As2O3, freestanding sheet | HSE06 | electron affinity 1.70 eV
Mg2NF (space group I41/amd), (110) surface, 8.9 Å film | r²SCAN | electron affinity 2.97 eV